Computed values

formula  space group  system  method  remark  E_form [eV per atom]  measured
Ca5NbO6  C2/m  -  WC  doubtful: it includes the strain energy of another functional's geometry  -2.83  -
orthorhombic AlBi4InSr2  No. 51  -  DFT-HSE06  doubtful: it includes the strain energy of another functional's geometry  -0.39  -
monoclinic Al2Co2Ni2TaTi  No. 8  -  DFT-PBEsol  -  -0.34  -
monoclinic AsCuOSr2  No. 11  -  DFT-HSE06  -  -1.54  -
monoclinic As3Ba2In2PSr  No. 8  -  DFT-HSE06  -  -0.97  -
monoclinic Al3GaMg2O8  No. 8  -  DFT-PBEsol  -  -2.78  -
monoclinic ReS6TaW  No. 8  sheet, 1 layer  DFT-r2SCAN  doubtful: it includes the strain energy of another functional's geometry  -0.97  -
Sc4SbS2  Cmcm  -  TPSS  doubtful: it includes the strain energy of another functional's geometry  -1.49  -
ZrTa2NbN4  P-6m2  -  SevenNet-l3i5 (machine-learned potential)  -  -1.27  -
tetragonal CoNi12Rh3  No. 123  -  r2SCAN+rVV10  doubtful: it includes the strain energy of another functional's geometry  0.02  -
tetragonal FeNi3  No. 129  -  SOGGA  doubtful: it includes the strain energy of another functional's geometry  0.01  -
Sc2ZnAl  P4/mmm  -  PET-MAD-S 1.6 (machine-learned potential)  -  -0.48  -
hexagonal AgY2  No. 189  -  DFT (LDA)  doubtful: it includes the strain energy of another functional's geometry  -0.14  -
V3Cr4W  Im-3m  -  MACE-MPA-0 (machine-learned potential)  -  -0.09  -
rhombohedral In3MgSr4  No. 166  -  DFT-HSE06  -  -0.37  -
rhombohedral KO3Ru  No. 166  -  DFT-r2SCAN  -  -1.38  -
monoclinic O4SSe3Te4  No. 8  -  rev-vdW-DF2  doubtful: it relaxed to a cell whose proportions differ from the given one's by over 8%  -0.53  -
cubic Cu4Hf3In4Pd4Zr  No. 215  -  DFT-PBEsol  -  -0.48  -
triclinic AuCo2CuNiPt3  No. 2  -  DFT-HSE06  doubtful: it includes the strain energy of another functional's geometry  -0.22  -
hexagonal NiSn  No. 191  -  DFT-HSE06  doubtful: it includes the strain energy of another functional's geometry  -0.26  NiSn (phase not stated): formation enthalpy -62.7 kJ/mol, or -0.325 eV/atom (298 K)
tetragonal AsCo2GaNb2  No. 122  -  DFT-PBEsol  -  -0.52  -
hexagonal MgSe2Zr  No. 194  -  r2SCAN+D3(BJ)+SOC  doubtful: it includes the strain energy of another functional's geometry  -1.47  -
tetragonal IrPt3  No. 129  -  MS-PBEl  doubtful: it includes the strain energy of another functional's geometry  0.01  -
melilite-type CuO7Si2Sr2  -  -  DFT-HSE06  -  -2.71  -